Calculated properties

Q: What does r²SCAN give for an isolated [100] nanowire with a diameter of 0.79 nm, made of cubic Mo3Al (Pm-3n) (16-atom Al4Mo12 repeat unit, competing spin configuration, largest moment 0.47 μB, sum of moments 2.57 μB) (remark: magnetic here, unlike the bulk, perhaps spuriously)?
A: The relative energy per 16-atom cell (above its spin state with moments of up to 0.46 μB that sum to 2.46 μB) is 0.003 eV.